Computed values

Q: What does DFT (r2SCAN) give for Ni$_3$Pt$_4$Pd (I4/mmm) (+0.5% (110) biaxial strain) (remark: doubtful)?
A: The V/N is 13.7 Å3/atom.

Task: estimate the rev-vdW-DF2 result for GaHgCl$_4$ (P-1) (under an applied pressure of 4 GPa).
Answer: V/N 22.9 Å3/atom

Q: What does DFT-PBEsol give for Cd$_3$Pb$_3$S$_2$Te$_4$ (P4mm)?
A: The V/N is 28.1 Å3/atom.

Q: What does DFT-PBEsol give for SnGe5Pb2 (Pmm2)?
A: The V/N is 28.4 Å3/atom.

Task: estimate the DFT-PBEsol result for ZnCu$_2$O$_4$ (I4$_1$/amd).
Answer: V/N 10.9 Å3/atom

Task: estimate the SCAN+rVV10 result for Sn$_7$SiC$_4$ (P3m1).
Answer: V/N 21.1 Å3/atom

Q: What does DFT (r2SCAN) give for Ga$_6$InSb$_5$As$_2$ (R3m) (-1.5% (0001) biaxial strain)?
A: The V/N is 27.3 Å3/atom.

Task: estimate the MACE-MPA-0 (machine-learned potential) result for Sr$_2$CdO$_3$ (C2/c).
Answer: V/N 16.1 Å3/atom

Task: estimate the HSE06+D3 result for C$_6$FI$_2$N$_3$O$_6$ (C2) (under an applied pressure of 1 GPa).
Answer: V/N 15.4 Å3/atom

Q: What does DFT-PBEsol give for BiAg$_3$Te$_4$ (C2/m)?
A: The V/N is 26.4 Å3/atom.

Q: What does DFT (r2SCAN) give for CrRuLaSi$_2$ (I-4m2)?
A: The V/N is 18.0 Å3/atom.

Q: What does DFT (r2SCAN) give for Sb$_3$Al$_5$N$_7$P (P3m1)?
A: The V/N is 14.1 Å3/atom.

Q: What does DFT-PBEsol give for Ni$_3$PtZr$_2$Si$_4$ (P-4m2)?
A: The V/N is 14.0 Å3/atom.

Q: What does DFT (r2SCAN) give for CuFe$_2$Zr$_3$ (Cmmm)?
A: The V/N is 16.2 Å3/atom.

Q: What does DFT (r2SCAN) give for Co$_4$Nb$_3$Ge$_2$Si$_2$ (Immm)?
A: The V/N is 13.3 Å3/atom.

Q: What does PET-OMat-S (machine-learned potential) give for Ga$_2$Mn$_5$Si (I4/mmm)?
A: The V/N is 12.3 Å3/atom.